rubidium erbium zirconium sulfide (Rb$_{2}$Er$_{2}$ZrS$_{6}$) (C2/m, monoclinic) was studied in r²SCAN+rVV10, where its density of states effective mass for electrons equals 1.2 m₀, its CB effective density of states at 300 K equals 3.4e+19 cm^-3, its energy offset of the second conduction band from the first equals 0.32 eV, its hole eff. mass equals 0.82 m₀, its valence-band density-of-states effective mass equals 1.9 m₀ and its effective density of states at the valence band edge at 300 K equals 6.6e+19 cm^-3.
Within r²SCAN+rVV10, C$_{11}$H$_{11}$N$_{3}$O$_{2}$ (P$\bar{1}$, triclinic) is found to have a density of states effective mass for electrons of 6.1 m₀, a CB effective density of states at 300 K of 3.8e+20 cm^-3, an energy offset of the second conduction band from the first of 0.30 eV, a hole eff. mass of 3.3 m₀, a valence-band density-of-states effective mass of 3.8 m₀ and an effective density of states at the valence band edge at 300 K of 1.9e+20 cm^-3.
zircon-type neodymium chromate(V) was studied in r²SCAN+U, where its density of states effective mass for electrons equals 9.7 m₀, its CB effective density of states at 300 K equals 7.5e+20 cm^-3, its energy offset of the next same-spin conduction band equals 0.80 eV, its hole eff. mass equals 4.9 m₀, its valence-band density-of-states effective mass equals 4.3 m₀ and its effective density of states at the valence band edge at 300 K equals 2.2e+20 cm^-3.
O6 Pt1 Se1 Sr1 (P312, trigonal) was studied in r²SCAN, where its density of states effective mass for electrons equals 3.6 m₀, its CB effective density of states at 300 K equals 1.7e+20 cm^-3, its energy offset of the second conduction band from the first equals 0.57 eV, its hole eff. mass equals 7.4 m₀, its valence-band density-of-states effective mass equals 12 m₀ and its effective density of states at the valence band edge at 300 K equals 1e+21 cm^-3.
bismuth zirconium niobium oxide (Bi$_{3}$ZrNbO$_{9}$) (P2$_{1}$, monoclinic) was studied in r²SCAN, where its density of states effective mass for electrons equals 0.71 m₀, its CB effective density of states at 300 K equals 1.5e+19 cm^-3, its energy offset of the second conduction band from the first equals 0.02 eV, its hole eff. mass equals 3.7 m₀, its valence-band density-of-states effective mass equals 5.8 m₀ and its effective density of states at the valence band edge at 300 K equals 3.5e+20 cm^-3.
Within r²SCAN+rVV10, NaCuInCl6 (C2) is found to have a density of states effective mass for electrons of 14 m₀, a CB effective density of states at 300 K of 1.4e+21 cm^-3, an energy offset of the next same-spin conduction band of 2.35 eV, a hole eff. mass of 4.0 m₀, a valence-band density-of-states effective mass of 8.3 m₀ and an effective density of states at the valence band edge at 300 K of 6e+20 cm^-3.
CuN4H12I4 (C2/m) was studied in r²SCAN+rVV10, where its density of states effective mass for electrons equals 14 m₀, its CB effective density of states at 300 K equals 1.3e+21 cm^-3, its energy offset of the next same-spin conduction band equals 0.00 eV, its energy distance to the bottom of the conduction band of opposite spin equals 0.00 eV, its hole eff. mass equals 2.9 m₀ and its valence-band density-of-states effective mass equals 2.4 m₀.
Within r²SCAN, the Fr-K-Ga compound Fr$_{2}$KGa$_{9}$ (I$\bar{4}$m2, tetragonal) is found to have a density of states effective mass for electrons of 0.50 m₀, a CB effective density of states at 300 K of 8.9e+18 cm^-3, an energy offset of the second conduction band from the first of 0.51 eV, a hole eff. mass of 0.25 m₀, a valence-band density-of-states effective mass of 1.4 m₀ and an effective density of states at the valence band edge at 300 K of 4e+19 cm^-3.